DFT results

electron-induced ion-pair dissociation of gaseous Se(CF3)2 into CF3⁺ and Se(CF3)⁻ / r2SCAN-D4//ωB97X-D3(BJ) (remark: not checked against measurements) / thermochemical threshold at 0 K: 8.80 eV
the reaction CH2CH* + O* → C2H2* + OH* on Rh(211) / RPBE//rev-vdW-DF2 / ΔE‡ from the separately adsorbed reactants: 1.55 eV
decomposition of the AlCl adsorbate to Al and Cl adatoms on nickel (111) / RPBE//rev-vdW-DF2 / transition-state energy relative to the adsorbed reactant: 1.25 eV / ETS relative to the gas-phase reactant: -1.25 eV
hydroxylated monoclinic HfO2(-111), with 2.3 terminal OH and 2.3 bridging OH per nm², reaction O-H* + Si(OEt)4 → O-Si(OEt)3* + EtOH (first ligand exchange), 1.31 nm² cell / r2SCAN+rVV10 / q_Bader of the reacting Si atom at the TS: 3.33 e
gas-phase negative ion formation via e⁻ + CuHCl → CuCl + H⁻ / B2GP-PLYP-D3(BJ)//ωB97X-D3(BJ) (remark: not checked against measurements) / thermochemical threshold at 0 K: 0.32 eV
interstitial O in amorphous InGaZnO4 of low density (5.53 g/cm³), at a site where it rests at charge 0 as a peroxide ion, with O bonded to Zn at 1.98 Å, In at 2.17 Å, and O bonded to Ga at 1.99 Å, Zn at 2.05 Å, In at 2.57 Å / HSE (remark: a learned potential made the glass; not checked against measurements, and a related check on crystals missed; a single hole may be bound too weakly; one site in one model) / correlation energy U including structural relaxation: -1.04 eV
(0001) surface of wurtzite CoO bearing 5.7 bridging OH groups per square nanometre, representing cobalt native oxide, acetic acid adsorbed, cell footprint 1.40 nm² / transition-state theory on HSE06-D3(BJ)//r2SCAN+rVV10 (remark: not checked against measurements) / Arrhenius parameter Ea of molecular desorption at 250 °C: 0.73 eV / common logarithm of k_des in s⁻¹ for the molecularly adsorbed species leaving intact at 150 °C: 8.7 / common logarithm of k_des in s⁻¹ for the molecularly adsorbed species leaving intact at 250 °C: 10.3 / common logarithm of k_des in s⁻¹ for the molecularly adsorbed species leaving intact at 350 °C: 11.5 / common logarithm of k_des in s⁻¹ for the molecularly adsorbed species leaving intact at 450 °C: 12.2
Ir(111)-(2×2) with 0.25 ML of O in fcc sites, Ge atom (in GeH2; bonded to 2 H, and to 2 Ir of the surface) of reacted GeH4 (split into GeH2 (on Ir) and 2 × H (on Ir)), adsorption density 0.98 nm⁻² / RPBE ΔSCF on r2SCAN+rVV10 geometries (remark: not checked against measurements; a 3p hole stands in for the 3d one; other products may be lower) / Ge 3d5/2 binding energy shift relative to Ge bonded to 4 H in gas-phase GeH4, with the work function of the adsorbate-free surface added: -2.23 eV
isolated Sr⁰–Ru⁰ atom pair, lowest unrestricted SCF solution located / scalar-relativistic r2SCAN / difference between the numbers of majority- and minority-spin electrons at 1.1 Å: 0.00 / difference between the numbers of majority- and minority-spin electrons at 1.2 Å: 0.00 / difference between the numbers of majority- and minority-spin electrons at 1.3 Å: 0.00 / difference between the numbers of majority- and minority-spin electrons at 1.4 Å: 0.00 / difference between the numbers of majority- and minority-spin electrons at 1.5 Å: 0.00 / difference between the numbers of majority- and minority-spin electrons at 1.6 Å: 0.00
acid–base equilibrium HS2O3⁻ ⇌ H⁺ + S2O3²⁻ in aqueous medium, ligand, in any protonation state: thiosulfate / LC-ωPBE-D3(BJ)/SMD//B3LYP-D4 with no outer waters and a literature proton hydration energy (remark: the same calculation in ωB97M-V/SMD missed its lab check; the method's mean absolute error on like measurements is 3.8 log units) / acid dissociation constant (pKa) at 25 °C: 10.7
clean (111) surface of copper, reaction HfCl4 → HfCl3* + Cl* at a full inhibitor layer of butyl(dimethylamino)dimethylsilane (bound by SiMe2(nBu)(NMe2) → SiC8H20N* + ½ H2; 1.3 per nm²), less one molecule per cell,, cell footprint 1.48 nm² / optB88-vdW//r2SCAN+rVV10 (remark: not checked against measurements) / transition-state energy relative to the separated reactants: -1.06 eV / reaction barrier from the adsorbed state: 0.12 eV / ETS(inhibited) − ETS(uninhibited), each at its best site: -0.35 eV / final-state energy with products adsorbed, relative to reactants at infinite separation: -1.12 eV
non-crystalline Ga2O3, O atom (bonded to 3 Ga; 2.91 Å from the defect) at an O vacancy holding one H (charge -1; as H on metal; the missing O was bonded to 3 Ga; nearest metals Ga at 1.7 Å, Ga at 1.9 Å, Ga at 2.3 Å, Ga at 3.4 Å and Ga at 3.6 Å) / r²SCAN (remark: such values missed their lab check; a learned potential made the glass; metals trap two of the electrons, and in HSE06 such forms are almost never as stable as charge +1) / oxygen-17 quadrupolar coupling C_Q: 5.43 MHz / electric field gradient asymmetry parameter: 0.60
molecular H2 interstitial defect in amorphous InZnO (In/Zn = 5/1) / HSE06 (relaxed in HSE06) (remark: a learned potential made the glass; not checked against measurements) / site-to-site standard deviation of the lowest barrier for splitting H2 into one metal-bonded hydrogen and a hydroxyl group in a single hop (sites beside voids, charge 0): 0.23 eV / SD of the minimum one-step H2 hopping barrier across sites bordering voids (charge state 0): 0.47 eV
gaseous AlMe2(SiH3), name: dimethyl(silyl)aluminium / B2GP-PLYP-D3(BJ)//ωB97X-D3(BJ) (remark: not checked against measurements) / vertical ionization energy: 9.11 eV / adiabatic ionization energy (AIE): 8.24 eV / electron affinity E(optimized neutral) − E(optimized anion): 0.39 eV / VDE of the anion: 1.10 eV
Zn/Ti co-substituted wurtzite AlN with cation-site fractions of 8.33% Zn and 8.33% Ti, zero pressure, one Al40Zn4Ti4N48 SQS / r2SCAN+rVV10 / average volume per cation: 21.26 Å^3 / unit-cell c/a ratio: 1.590 / mean u parameter: 0.3836
the reaction CH2C* + O* → CHC* + OH* on Pt(111) / harmonic transition-state theory on RPBE//rev-vdW-DF2 / log10 k_fwd (s⁻¹ per site, unit coverages) at 200 °C: -1.0 / log10 k_fwd (s⁻¹ per site, unit coverages) at 300 °C: 1.5 / log10 k_fwd (s⁻¹ per site, unit coverages) at 400 °C: 3.3 / log10 of the reverse rate coefficient in s⁻¹ per surface site at 300 °C, for unit coverages of the reacting species: 8.6
amorphous indium zinc oxide with an atomic In:Zn ratio of 1:3, O atom (bonded to 1 In and 3 Zn; 2.46 Å from the defect) at an O vacancy holding two H (charge 0; as two H on metals; the missing O was bonded to 3 In and 1 Zn; nearest metals In at 2.1 Å, Zn at 2.1 Å, In at 2.2 Å, In at 2.6 Å and Zn at 2.9 Å) / r²SCAN (remark: such values missed their lab check; a learned potential made the glass) / oxygen-17 quadrupolar coupling C_Q: 1.72 MHz / electric field gradient asymmetry parameter: 0.70
amorphous In-Ga-Zn oxide (In:Ga:Zn = 2:1:3), In atom (neighbours O at 2.04, 2.09, 2.10, 2.14 and 2.56 Å; nearest metal In at 3.30 Å; 5.32 Å from the defect) at an O vacancy (charge +1; the missing O was bonded to 2 In and 2 Zn; nearest metals In at 1.9 Å, Zn at 2.1 Å, In at 2.4 Å, Zn at 2.5 Å and Zn at 3.5 Å) / LAK on r2SCAN geometries (remark: not checked against measurements; a learned potential made the glass; the isotropic part lacks core polarization; this form is never the stable one in HSE06) / ¹¹⁵In hyperfine tensor average (Axx + Ayy + Azz)/3: 38.7 MHz / smallest-magnitude principal value of the ¹¹⁵In hyperfine tensor: 34.6 MHz / principal hyperfine parameter Aii of ¹¹⁵In (second largest in magnitude): 35.2 MHz / strongest principal hyperfine coupling to the indium-115 nucleus: 46.3 MHz
zinc-blende InP (space group F-43m), P vacancy, overall spin moment 1 μB when the defect charge is +2, 0 μB when it is +1 / r2SCAN + one-dimensional multiphonon theory with HSE06 coupling (remark: one charge is never the lowest (negative U); one vibration describes it poorly; one charge would lose its carrier to a band; such values missed their lab check badly, and real capture can be far faster) / direct multiphonon-emission cross section for valence-band hole capture at room temperature, q = +1: 1.8e-21 cm²
free-standing α-Al2O3(10-10) slab (corundum, R-3c) with 12 cation layers, indexed with a = 4.8 Å, b = 4.8 Å, c = 13.0 Å, 2 × (O → 2 F) per 62 Å² surface cell on each side / r2SCAN+rVV10 (remark: not checked against measurements) / layer-averaged bond length for cation layer 7 (layer 1 at the face with the higher vacuum level): 1.898 Å / layer-averaged bond length for cation layer 8 (layer 1 at the face with the higher vacuum level): 1.899 Å / layer-averaged bond length for cation layer 9 (layer 1 at the face with the higher vacuum level): 1.901 Å / layer-averaged bond length for cation layer 10 (layer 1 at the face with the higher vacuum level): 1.888 Å / layer-averaged bond length for cation layer 11 (layer 1 at the face with the higher vacuum level): 1.877 Å / layer-averaged bond length for cation layer 12 (layer 1 at the face with the higher vacuum level): 1.822 Å
isolated Pd atom on bare Si(100) with tilted surface dimers in p(2×2) order / r2SCAN+rVV10 (remark: this method missed its lab check on metal adatoms) / adatom adsorption energy, E_ads = E(slab+atom) − E(slab) − E(atom): -4.341 eV
Al (space group Fm-3m), glide on (111) with slip vector 1/6[11-2], biaxially stretched by 2% in the plane / RPBE on r2SCAN geometries (remark: not checked against measurements) / unstable SFE with out-of-plane relaxation only: 160 mJ/m² / generalized stacking fault energy (GSFE) at the end of the slip path, relaxed only normal to the fault plane: 119 mJ/m²
hydroxylated monoclinic ZrO2 (-111) surface with a bridging OH density of 4.5 nm⁻², reaction O-H* + Mo(NtBu)2(NMe2)2 → O-Mo(NtBu)(NHtBu)(NMe2)2* (Mo(NtBu)2(NMe2)2 = bis(tert-butylimido)bis(dimethylamido)molybdenum), A = 1.33 nm², P = 10 Pa / transition-state theory on HSE06-D3(BJ)//r2SCAN+rVV10 (remark: r2SCAN+rVV10 missed its lab check on sticking probabilities; includes a rearrangement of the surface) / log10(k/s⁻¹) from the adsorbed state at 250 °C: 8.7
reaction Al(acac)(CH3)* → Al(acac)* + CH3* on Al/Ni-terminated NiAl(110), acac: acetylacetonate / RPBE//rev-vdW-DF2 (remark: this method puts whole depositions too far uphill) / ΔE of reaction with adsorbates at infinite separation: 0.53 eV
R-stacked bilayer of trigonal prismatic WSe2 with the top-layer anions directly above the bottom-layer metal atoms, compressed along the stacking direction at 2 GPa, stacking written bottom first, anions in caps / rev-vdW-DF2 with spin-orbit coupling (remark: not checked against measurements) / energy splitting of the two highest occupied bands at K: 95 meV / mean on-site electrostatic potential of the top layer with respect to that of the bottom layer: -75.1 mV
dehydrated amorphous SiO2 with strained, exposed Si sites and 1.4 free OH/nm², C atom (bonded to H, C and N; one of 2 alike) of intact adsorbed imidazole, adsorption density 0.69 nm⁻² / r2SCAN+rVV10 (remark: one small patch, and a learned potential made the glass; the surface is metastable, as it has a lower form) / bond length d(C-H): 1.08 Å / internuclear distance of the carbon-carbon bond: 1.36 Å / bond length d(C-N): 1.38 Å / z − z(top heavy atom of the adsorbate-free surface): 0.8 Å
gaseous NiBr⁺, triplet, cation of: nickel monobromide / r2SCAN-D4//ωB97X-D3(BJ) (remark: the singlet is spin-contaminated, so the true gap is probably about twice this; a ground state's spin is unsure) / relative electronic energy of the singlet (triplet = 0): 0.62 eV
free-standing wurtzite (P6_3mc) ZnO(10-10) slab with 6 cation layers, 2×1 in-plane cell, uptake of 1 H2O per face per 34 Å² / PBEsol on r2SCAN+rVV10 geometries (remark: not checked against measurements) / energy relative to bulk wurtzite (P63mc) and isolated H2O at 0 K: 73.0 meV per cation
2H-AlN, Ru replacing Al, charge state +1 / HSE06 (partly with r2SCAN force constants) + T-matrix (remark: not checked against measurements; the defect's scattering is probably a little low; a weak resonance can come from the cell's size; from a small supercell, whose images affect the defect strongly) / frequency of resonant phonon scattering: 2.8 THz
transition structure for OsH(O)3(OH) formation by gas-phase addition of H2 to OsO4, S = 0 pathway / ωB97X-D3(BJ) / magnitude of ν_imag: 2069 cm^-1 / additional inter-reactant Os–H bond distance: 1.93 Å / Mayer bond order of the extra osmium–hydrogen bond connecting the two reactant fragments: 0.20 / Hirshfeld charge of the first reactant fragment: -0.03 e
4H-SiC, complex formed by B replacing C and a C vacancy, polytype 4H, defect charge +1, C position with 4-fold Si coordination at 1.89 Å / r²SCAN / net Bader charge of one silicon atom located 3.3 Å from the center of the defect, for the higher-valued of 2 kinds of site there: 2.54 e / 2-atom average of the C net atomic charge (Bader) at 3.4 Å from the defect center: -2.71 e / 2-atom average of the C net atomic charge (Bader) at 4.0 Å from the defect center: -2.71 e / Bader effective charge of an individual C atom at a distance of 4.1 Å from the defect center: -2.71 e / Bader effective charge of an individual C atom at a distance of 4.6 Å from the defect center: -2.71 e
the gas-phase reaction Ru(allyl)2(cod) → Ru(allyl)2 + cod, cod: 1,5-cyclooctadiene / a collision-limit estimate on PBE0-D3(BJ) (remark: not checked against measurements; a ground state's spin is unsure) / upper limit of log10 k∞ (k∞ in s⁻¹) at 200 °C: -3.8 / upper limit of log10 k∞ (k∞ in s⁻¹) at 300 °C: 0.6 / upper limit of log10 k∞ (k∞ in s⁻¹) at 400 °C: 3.7